With r2SCAN meta-GGA, we obtain for Ti5Pd2NiSi8 [Pm, #6] a density of states N(E) averaged over approximately EF ± 0.4 eV of 0.420 states/eV per atom.
Calculations on HfTe [P-6m2] with GGA-PBEsol yield a density of states N(E) averaged over approximately EF ± 0.4 eV of 0.188 states/eV per atom.
Calculations on Mo_Ti in D1a TiCu4 (site fraction 1/6) with DFT-LDA yield a density of states N(E) averaged over approximately EF ± 0.4 eV of 0.621 states/eV per atom.
Calculations on N substituting for O (site 3 of 3) in Sc6O5 [C2/m] (1 in 15) with r2SCAN meta-GGA yield a density of states N(E) averaged over approximately EF ± 0.4 eV of 0.465 states/eV per atom.
Calculations on CaCoC [P4/nmm, #129] with DFT-LDA yield a density of states N(E) averaged over approximately EF ± 0.4 eV of 0.426 states/eV per atom.
Calculations on Au_Ir in IrCoPt [I4mm, #107] (site fraction 1/18) with r2SCAN+rVV10 (remark: doubtful) yield a density of states N(E) averaged over approximately EF ± 0.4 eV of 0.991 states/eV per atom, a spin polarization near EF of 0.91 %, a net magnetic moment of the simulation cell (spin only) of 0.898 μ_B and a highest spin moment of any atom of 2.138 μ_B.
Calculations on neutral V_Br (4-fold site) in RbAgBr3 [I4/m, #87] (periodic cell with 30 atoms) with TM yield a density of states N(E) averaged over approximately EF ± 0.4 eV of 0.298 states/eV per atom.
With r2SCAN meta-GGA, we obtain for AuCu2 [I4/mmm, #139] a density of states N(E) averaged over approximately EF ± 0.4 eV of 0.292 states/eV per atom.
Calculations on CsCl-type osmium monosilicide with vdW-DF3-opt2 yield a density of states N(E) averaged over approximately EF ± 0.4 eV of 0.166 states/eV per atom.
With r2SCAN meta-GGA, we obtain for LiTiAlGa [Pmm2] a density of states N(E) averaged over approximately EF ± 0.4 eV of 0.359 states/eV per atom.
Calculations on V4GeSiN2 [P-6m2, #187] with GGA-PBEsol yield a density of states N(E) averaged over approximately EF ± 0.4 eV of 0.762 states/eV per atom.
Calculations on Nb2Mo8CuPtAl4 [Cm, #8] with GGA-PBEsol yield a density of states N(E) averaged over approximately EF ± 0.4 eV of 0.592 states/eV per atom, a highest zone-center phonon frequency of the computed cell of 373.4 cm⁻¹ and an enthalpy of mixing ΔH_mix from the Pm end members NbMo4CuAl2 and NbMo4PtAl2 of -9.761 meV atom⁻¹.
With r2SCAN meta-GGA, we obtain for Y2Pd2In [P4/mbm] a density of states N(E) averaged over approximately EF ± 0.4 eV of 0.544 states/eV per atom.
Calculations on neutral Ni_Ga (12-fold site) in YNi4Ga6 [P-6m2, #187] (periodic cell with 33 atoms) with MS-PBEl yield a density of states N(E) averaged over approximately EF ± 0.4 eV of 0.427 states/eV per atom.
With HSE12s, we obtain for Ag substituting for In in Pt9ZnIn2 [P4/mmm] (1 in 4) a density of states N(E) averaged over approximately EF ± 0.4 eV of 0.623 states/eV per atom.
Calculations on Hf10MoGe5 [C2/m] (close pair) with GGA-PBEsol yield a density of states N(E) averaged over approximately EF ± 0.4 eV of 0.645 states/eV per atom.
With HISS, we obtain for a neutral Sc vacancy in La2ScZrAs4 [P2/m] (32-atom cell) a density of states N(E) averaged over approximately EF ± 0.4 eV of 0.126 states/eV per atom.
Calculations on a neutral Pt vacancy (11-fold site) in Pt5SnP [P4/mmm] (28-atom cell) with GGA-PBEsol yield a density of states N(E) averaged over approximately EF ± 0.4 eV of 0.369 states/eV per atom.
With rev-vdW-DF2, we obtain for Cu2Al5 [R-3m, #166] a density of states N(E) averaged over approximately EF ± 0.4 eV of 0.344 states/eV per atom.
With r2SCAN+SOC, we obtain for Au_Cu in Ir4Cu [I4/m, #87] (site fraction 1/8) a density of states N(E) averaged over approximately EF ± 0.4 eV of 0.902 states/eV per atom.
With GGA-PBEsol, we obtain for TiTaIr2Co4 [Pmm2, #25] a density of states N(E) averaged over approximately EF ± 0.4 eV of 1.017 states/eV per atom.
With r2SCAN meta-GGA, we obtain for a neutral W vacancy (next to 8 Pt and 4 W) in WPt [Amm2] (36-atom cell) a density of states N(E) averaged over approximately EF ± 0.4 eV of 0.646 states/eV per atom.
Calculations on neutral V_C in YFeC [P42/mmc, #131] (periodic cell with 24 atoms) with TM yield a density of states N(E) averaged over approximately EF ± 0.4 eV of 0.790 states/eV per atom, a spin polarization near EF of -31.93 %, a net magnetic moment of the simulation cell (spin only) of 10.31 μ_B and a highest spin moment of any atom of 2.639 μ_B.
With r2SCAN+SOC, we obtain for La8RhGe5 [I-4, #82] a density of states N(E) averaged over approximately EF ± 0.4 eV of 0.485 states/eV per atom.
With HSE12s, we obtain for Ta2WAl [P4/mmm, #123] a density of states N(E) averaged over approximately EF ± 0.4 eV of 0.419 states/eV per atom.
With HISS, we obtain for MgSc3N [Pm-3m, #221] a density of states N(E) averaged over approximately EF ± 0.4 eV of 0.406 states/eV per atom.
With HSE06 hybrid DFT, we obtain for Nb5WC2N4 [Imm2, #44] a density of states N(E) averaged over approximately EF ± 0.4 eV of 0.276 states/eV per atom.
Calculations on Cd_Sn in Pd5SnGe [P4/mmm, #123] (site fraction 1/4) with GGA-PBEsol yield a density of states N(E) averaged over approximately EF ± 0.4 eV of 0.268 states/eV per atom.
With OFR2, we obtain for neutral V_Ti (next to 3 C, 1 N and 2 O) in Ti8C4NO3 [R-3m, #166] (periodic cell with 32 atoms) a density of states N(E) averaged over approximately EF ± 0.4 eV of 0.346 states/eV per atom.
Calculations on neutral V_Ir (next to 10 Ir and 2 Mo) in MoIr7 [Fm-3m, #225] (periodic cell with 32 atoms) with GGA-PBEsol yield a density of states N(E) averaged over approximately EF ± 0.4 eV of 0.822 states/eV per atom.
With r2SCAN meta-GGA, we obtain for neutral V_S (5-fold site) in FeCo8S8 [Fm-3m, #225] (periodic cell with 34 atoms) (remark: doubtful: the cell isn't fully relaxed) a density of states N(E) averaged over approximately EF ± 0.4 eV of 0.473 states/eV per atom, a spin polarization near EF of -11.83 %, a net magnetic moment of the simulation cell (spin only) of 5.454 μ_B and a highest spin moment of any atom of 1.538 μ_B.
Calculations on Hf4Ni4Bi3Sb [Fmm2, #42] with rVV10 (remark: doubtful: the average over energy may be far from the value at the Fermi level itself, and can even change the other way) yield a density of states N(E) averaged over approximately EF ± 0.4 eV of 0.635 states/eV per atom.